Calculated properties

compound  symmetry  theory  calculated smallest direct band-gap energy Eg,dir [eV]  calculated density [g cm⁻³]  signed distance to the hull of all other phases (positive above) [meV/atom]
HfSn₂S₆  P3̄1m  hybrid DFT (HSE06)  1.97  4.18  61